r²SCAN gives the 99Ru Mössbauer spectrum of Ru3SrO12 (R3c, #161) a Ru IS vs. Ru metal of 0.86 mm/s, a signed quadrupole coupling constant (QCC) of Ru of -0.77 mm/s, a ruthenium electric field gradient (V_zz) of -9.90 ×10²¹ V/m² and an EFG asymmetry parameter η at the Ru site of 0.46.

r²SCAN predicts that the 99Ru Mössbauer spectrum of Al3Rh2RuSc3 (P-62m, #189) has a Ru IS vs. Ru metal of -0.19 mm/s, a signed quadrupole coupling constant (QCC) of Ru of 0.68 mm/s, a ruthenium electric field gradient (V_zz) of 8.73 ×10²¹ V/m² and an EFG asymmetry parameter η at the Ru site of 0.00.

r²SCAN gives the 99Ru Mössbauer spectrum of Zn2Ru2LaB (P4/mmm, #123) a Ru IS vs. Ru metal of -0.30 mm/s, a signed quadrupole coupling constant (QCC) of Ru of 0.99 mm/s, a ruthenium electric field gradient (V_zz) of 12.8 ×10²¹ V/m² and an EFG asymmetry parameter η at the Ru site of 0.52.

r²SCAN predicts that the 99Ru Mössbauer spectrum of RuIrB2 (P-6m2) has a Ru IS vs. Ru metal of -0.28 mm/s, a signed quadrupole coupling constant (QCC) of Ru of -0.06 mm/s, a ruthenium electric field gradient (V_zz) of -0.72 ×10²¹ V/m² and an EFG asymmetry parameter η at the Ru site of 0.00.

r²SCAN gives the 99Ru Mössbauer spectrum of Ru2FeRbO8 (C2/m, #12) a Ru IS vs. Ru metal of 0.44 mm/s, a signed quadrupole coupling constant (QCC) of Ru of 0.41 mm/s, a ruthenium electric field gradient (V_zz) of 5.35 ×10²¹ V/m² and an EFG asymmetry parameter η at the Ru site of 0.36.

r²SCAN predicts that the 99Ru Mössbauer spectrum of Ta2RuB2 (P4/mnc) has a Ru IS vs. Ru metal of -0.06 mm/s, a signed quadrupole coupling constant (QCC) of Ru of -0.37 mm/s, a ruthenium electric field gradient (V_zz) of -4.72 ×10²¹ V/m² and an EFG asymmetry parameter η at the Ru site of 0.00.

r²SCAN gives the 99Ru Mössbauer spectrum of Ni3RuSi4 (Pm) a Ru IS vs. Ru metal of -0.30 mm/s, a signed quadrupole coupling constant (QCC) of Ru of 0.63 mm/s, a ruthenium electric field gradient (V_zz) of 8.10 ×10²¹ V/m² and an EFG asymmetry parameter η at the Ru site of 0.86.

r²SCAN gives the 99Ru Mössbauer spectrum of RuTh2B10 (Pbam, #55) a Ru IS vs. Ru metal of -0.05 mm/s, a signed quadrupole coupling constant (QCC) of Ru of -0.15 mm/s, a ruthenium electric field gradient (V_zz) of -1.88 ×10²¹ V/m² and an EFG asymmetry parameter η at the Ru site of 0.20.